Calculated properties

We ran r2SCAN+rVV10 on SrCaPbBr6 (space group P4_2nm, tetragonal) and found that its calculated band gap is 4.37 eV.
When BaHgSe2 (space group Pmc2_1, orthorhombic) is calculated with r2SCAN+rVV10, the bulk over shear modulus is 2.15, the longitudinal sound speed is 3.01 km/s, the transverse sound speed is 1.61 km/s, the mean sound speed is 1.80 km/s, the Debye temperature is 171 K and the minimum lattice thermal conductivity is 0.35 W/(m K).
When Li2ZnGe (space group P6_3/mmc, hexagonal) is calculated with r2SCAN, the interband ε2 (3 eV) is 25 and the interband ε2 (5 eV) is 7.2.
We ran r2SCAN on Mn3Pt4Ga (space group I4/mmm) and found that its field gradient Vzz (Ga) is 0.72 ×10²¹ V/m², its field gradient's asymmetry (Ga) is 0.17, its quadrupole coupling size (Ga) is 2.98 MHz and its highest NQR line (Ga) is 1.50 MHz.
When LaZrCo (space group P4/nmm) is calculated with r2SCAN, the bulk modulus is 83 GPa.
When La2PdAu (space group Amm2, orthorhombic) is calculated with r2SCAN, the electrons per atom (filled shells, La 5d) is 2.1, the band centre from the Fermi level (filled shells, La 5d) is -2.11 eV, the electrons per atom (filled shells, La 4f) is 0.2, the band centre from the Fermi level (filled shells, La 4f) is -2.17 eV, the electrons per atom (filled shells, Pd 4d) is 9.2 and the band centre from the Fermi level (filled shells, Pd 4d) is -3.17 eV.
When Sc6As2PTe3 (space group C2/m) is calculated with r2SCAN, the mean Bader basin volume (Sc) is 11.7 Å³, the mean Bader basin volume (As) is 31.0 Å³, the mean Bader basin volume (P) is 29.3 Å³ and the mean Bader basin volume (Te) is 36.6 Å³.
We ran r2SCAN+rVV10 shifted to the HSE06 gap on NaAg2PuCl6 (space group R-3, rhombohedral) and found that its refractive index at 589 nm (across c) is 1.77 and its refractive index at 589 nm (along c) is 1.80.
When Ba2NiPdO5 (space group Cmc21) is calculated with r2SCAN+U, the mean Bader basin volume (Ba) is 22.4 Å³, the mean Bader basin volume (Ni) is 10.8 Å³, the mean Bader basin volume (Pd) is 12.6 Å³ and the mean Bader basin volume (O) is 13.5 Å³.
We ran r2SCAN on Ti3InO (space group Pm-3m, cubic) and found that its site moments (Ti) is 0.62 μB, its site moments (In) is -0.04 μB and its site moments (O) is 0.04 μB.
When TiNbZnSn (space group Pmmm) is calculated with r2SCAN, the mean interband ε2 from 800 to 2500 nm is 36.
We ran r2SCAN+rVV10 on C2H12O4S (space group P2_1/c, monoclinic) and found that its electron effective mass is 3.90 electron masses.
We ran r2SCAN+rVV10 shifted to the HSE06 gap on C13H12O3 (space group P2_1, monoclinic) and found that its refractive index at long wavelengths is 1.76, its electronic permittivity is 3.10, its refractive index at 589 nm is 1.81, its birefringence at long wavelengths is 0.301, its birefringence at 589 nm is 0.355 and its Abbe number is 19.
When SrCaZnN2 (space group I4mm) is calculated with r2SCAN, the volume is 17.6 Å³ per atom.
We ran r2SCAN on Sr4Ag2Au5 (space group P2/m, monoclinic) and found that its wavelength (dip in reflectance) is 690 nm and its reflectance (dip in reflectance) is 48 %.
When Pd2PtZn9 (space group P-1) is calculated with r2SCAN, the formation energy is -0.33 eV per atom.
We ran r2SCAN on K6LiFe24S26Cl (space group Pmm2, orthorhombic) and found that its calculated least direct gap is 0.17 eV.
When Ta5W3 (space group Cmmm) is calculated with r2SCAN, the mean Bader basin volume (Ta) is 15.6 Å³ and the mean Bader basin volume (W) is 19.5 Å³.
We ran r2SCAN on BaAg2S2 (space group I4/mmm, tetragonal) and found that its bulk over shear modulus is 2.57, its longitudinal sound speed is 3.87 km/s, its transverse sound speed is 1.96 km/s, its mean sound speed is 2.20 km/s, its Debye temperature is 231 K and its minimum lattice thermal conductivity is 0.54 W/(m K).
When C13H15ClN2O4 (space group P-1) is calculated with r2SCAN+rVV10 shifted to the HSE06 gap, the refractive index at 589 nm (at 42° from a) is 1.55, the refractive index at 589 nm (at 41° from b) is 1.85 and the refractive index at 589 nm (at 50° from a) is 2.61.
We ran r2SCAN on Rh4Ir (space group I4/m, tetragonal) and found that its shear modulus is 178 GPa, its Young's modulus is 446 GPa, its Poisson ratio is 0.25, its density is 14.5 g/cm³, its hydrostatic bulk modulus is 303 GPa and its universal anisotropy index is 0.25.
When Tl3CdFe2F9 (space group C2) is calculated with r2SCAN+U, the energy above hull is 0.0 meV/atom, the density is 7.24 g/cm³ and the formation energy with spin-orbit coupling is -2.263 eV/atom.
When La6Co2Sb (space group Immm, orthorhombic) is calculated with r2SCAN, the resistivity times mean free path along worst axis is 36.3 ×10⁻¹⁶ Ω m².
We ran r2SCAN on BaSrPb (space group Pnma, orthorhombic) and found that its electrons per atom (filled shells, Ba 5p) is 6.0, its band centre from the valence band top (filled shells, Ba 5p) is -14.29 eV, its electrons per atom (filled shells, Pb 6s) is 1.8, its band centre from the valence band top (filled shells, Pb 6s) is -7.79 eV, its electrons per atom (filled shells, Pb 6p) is 4.4 and its band centre from the valence band top (filled shells, Pb 6p) is -0.91 eV.
We ran r2SCAN on K2Rh2NpS6 (space group C2/m, monoclinic) and found that its electrons per atom (filled shells, K 3p) is 6.0, its band centre from the valence band top (filled shells, K 3p) is -14.39 eV, its electrons per atom (filled shells, Rh 4d) is 7.8, its band centre from the valence band top (filled shells, Rh 4d) is -2.74 eV, its electrons per atom (filled shells, Np 6d) is 2.4 and its electrons per atom (filled shells, Np 5f) is 4.0.
When CoNi8Rh4 (space group C2/m, monoclinic) is calculated with r2SCAN, the elastic constant (C46) is 7.4 GPa.
We ran r2SCAN on Au5ZnBi (space group P4/mmm) and found that its volume is 19.9 Å³ per atom.
We ran r2SCAN on La2MgGe (space group P4/mmm, tetragonal) and found that its nearest neighbours (La–La) is 3.06 Å, its nearest neighbours (La–Ge) is 3.23 Å and its nearest neighbours (La–Mg) is 3.48 Å.
When Sr2Cu3GaSn4 (space group P-4m2, tetragonal) is calculated with r2SCAN, the volume is 22.7 Å³ per atom.
We ran r2SCAN+rVV10 on C6H4KN3O3S (space group P212121) and found that its mean Bader basin volume (K) is 19.7 Å³, its mean Bader basin volume (C) is 10.6 Å³, its mean Bader basin volume (O) is 16.8 Å³, its mean Bader basin volume (N) is 12.9 Å³, its mean Bader basin volume (H) is 5.8 Å³ and its mean Bader basin volume (S) is 4.9 Å³.
We ran r2SCAN on Na3AlAs2 (space group Ibam, orthorhombic) and found that its gap slope with pressure is 172 meV/GPa, its calculated gap slope with log volume is -4.12 eV, its calculated least direct gap slope with log volume is -3.77 eV and its hydrostatic bulk modulus is 23.9 GPa.
We ran r2SCAN on Ca3SiO5 (space group P6_3mc, hexagonal) and found that its mean Bader charge (Ca) is 1.58 e, its mean Bader charge (Si) is 3.30 e and its mean Bader charge (O) is -1.61 e.